crystal, space group, system, theory, result, expt.
TiMoN, I41md, -, optB88-vdW, formation enthalpy -0.96 eV per atom, -
ZrVC, R3m, -, r2SCAN meta-GGA, density of states within about 0.2 eV of the Fermi energy 0.790 states/eV per atom; ⟨v_F⟩ 3.215 10⁵ m/s, -
purple plague (AuAl2), Fm-3m, +1.6% biaxial strain in the (110) plane, DFT (PBEsol), resistivity ρ at 300 K 6.1 micro-ohm cm, unstrained AuAl2 (Fm-3m): resistivity = 8 μΩ cm
LiPdGa2, Fm-3m, -, DFT (PBEsol), c44 70.72 GPa; Voigt-Reuss-Hill Poisson ratio ν_VRH 0.349, -